First-principles data

Task: estimate the PBEsol result for cubic Cs2CuAsCl6 [Fm-3m, cubic].
Answer: heat of formation -1.26 eV per atom

Task: estimate the PBEsol+D3(BJ) result for Ca4HgPb2 [R-3m].
Answer: heat of formation -0.65 eV per atom

Task: estimate the r2SCAN result for trigonal Ni8AuInSn2 [P3m1, trigonal] (remark: doubtful: it includes the strain energy of another functional's geometry).
Answer: heat of formation -0.01 eV per atom

Q: What does LDA give for orthorhombic RbAg3F6 [Cmmm, orthorhombic]?
A: The heat of formation is -1.61 eV per atom.

Q: What does r2SCAN give for triclinic InSbSe4 [P-1, triclinic] (remark: doubtful: it includes the strain energy of another functional's geometry)?
A: The heat of formation is -0.30 eV per atom.

Q: What does BEEF-vdW give for rhombohedral NiCr2SnO6 [R3, rhombohedral] (remark: doubtful: it includes the strain energy of another functional's geometry)?
A: The heat of formation is -1.61 eV per atom.

Task: estimate the vdW-DF2 result for orthorhombic NiPSiO [Pmc21, orthorhombic] (remark: doubtful: it includes the strain energy of another functional's geometry).
Answer: heat of formation -0.97 eV per atom

Q: What does r2SCAN give for monoclinic Pt2MoTeSe5 [Cm, monoclinic] (remark: doubtful: it relaxed to a cell whose proportions differ from the given one's by over 8%)?
A: The heat of formation is -0.36 eV per atom.

Q: What does RPA@r²SCAN give for tetragonal CaIn2Sb [P4/mmm, tetragonal]?
A: The heat of formation is -0.43 eV per atom.

Q: What does revTPSS give for monoclinic Sc4P2Se3 [C2/m, monoclinic] (remark: doubtful: it includes the strain energy of another functional's geometry)?
A: The heat of formation is -1.53 eV per atom.

Task: estimate the PBEsol result for VNi2Pb [P21/m].
Answer: heat of formation 0.10 eV per atom

Q: What does PET-OMat-S (machine-learned potential) give for tetragonal FeIr2Ga3 [P4/mmm, tetragonal]?
A: The heat of formation is -0.28 eV per atom.

Q: What does PBEsol give for orthorhombic ZrAuSn [Pnma, orthorhombic]?
A: The heat of formation is -0.53 eV per atom.

Task: estimate the PET-OMat-S (machine-learned potential) result for orthorhombic KNa4Br5 [Immm, orthorhombic].
Answer: heat of formation -1.71 eV per atom

Task: estimate the LDA result for trigonal BaSrIr2O6 [P3m1, trigonal] (remark: doubtful: it includes the strain energy of another functional's geometry).
Answer: heat of formation -1.99 eV per atom

Q: What does LDA give for PbSn2Se3 [P-3m1]?
A: The heat of formation is -0.46 eV per atom.

Q: What does PET-OMat-S (machine-learned potential) give for In2B3N3P2 [I-4m2]?
A: The heat of formation is -0.02 eV per atom.

Task: estimate the SevenNet-0 (machine-learned potential) result for orthorhombic Ta15Co [Cmmm, orthorhombic].
Answer: heat of formation 0.01 eV per atom

Task: estimate the rSCAN result for rhombohedral MgGa2HfO6 [R3, rhombohedral] (remark: doubtful: it includes the strain energy of another functional's geometry).
Answer: heat of formation -2.80 eV per atom

Q: What does AM05 give for orthorhombic La4PtZn2Pd [Pmm2, orthorhombic] (remark: doubtful: it includes the strain energy of another functional's geometry)?
A: The heat of formation is -0.56 eV per atom.

Task: estimate the r2SCAN result for tetragonal Cd2OSe [P4/nmm, tetragonal].
Answer: heat of formation -0.89 eV per atom

Q: What does r²SCAN+rVV10 give for cubic BaSrHgPb [F-43m, cubic] (remark: doubtful: it includes the strain energy of another functional's geometry)?
A: The heat of formation is -0.72 eV per atom.

Q: What does HSE06 give for orthorhombic In2CuVS4 [Amm2, orthorhombic] (remark: doubtful: it includes the strain energy of another functional's geometry)?
A: The heat of formation is -0.57 eV per atom.

Task: estimate the r2SCAN result for PdAl2F5 [P4/mmm].
Answer: heat of formation -1.24 eV per atom

Q: What does PET-OMat-S (machine-learned potential) give for Li2MgCl4 [Cmmm]?
A: The heat of formation is -2.00 eV per atom.

Q: What does OFR2 give for hexagonal U2Ru3Al [P63/mmc, hexagonal] (remark: doubtful: it includes the strain energy of another functional's geometry)?
A: The heat of formation is -0.34 eV per atom.

Task: estimate the PBEsol result for monoclinic Pb2SrCaS4 [P2/m, monoclinic].
Answer: heat of formation -1.35 eV per atom

Task: estimate the vdW-DF2 result for trigonal AuBiCo6In4 [P3m1, trigonal] (remark: doubtful: it includes the strain energy of another functional's geometry).
Answer: heat of formation 0.34 eV per atom

Task: estimate the MACE-MPA-0 (machine-learned potential) result for triclinic Cs4In4As3P [P1, triclinic].
Answer: heat of formation -0.41 eV per atom

Task: estimate the SevenNet-0 (machine-learned potential) result for orthorhombic HfNiGa2 [Cmcm, orthorhombic].
Answer: heat of formation -0.55 eV per atom

Q: What does PBEsol give for orthorhombic GeSn2Se2Te [Fmm2, orthorhombic]?
A: The heat of formation is -0.31 eV per atom.

Q: What does r2SCAN give for tetragonal RuCu5 [P4/mmm, tetragonal]?
A: The heat of formation is 0.12 eV per atom.